vacancy-ordered double perovskite rubidium hexaiodotellurate (space group P4/mnc, No. 128), neutral I-site vacancy (V_I) (3-fold site), 36-atom cell, from the pure elements by r2SCAN → formation energy 1.18 eV